When VNiAs [Pnma] is calculated with DFT-PBE, the net magnetization is 0.00 Bohr magnetons per atom.

We ran DFT-PBEsol on tetragonal Zn₂SSe [P-4m2] and found that its formation enthalpy is -0.74 eV/atom.

We ran MACE-MPA-0 (machine-learned potential) on orthorhombic TiVCSn [Pmm2] (at 10 GPa) and found that its mean atomic volume is 15.6 Å3/atom.

We ran HSE06@PBE on anhydrite (CaSO₄) [Cmcm] (-0.8% biaxial strain in the (001) plane) and found that its calculated lowest direct band-gap energy E_dir is 8.717 eV.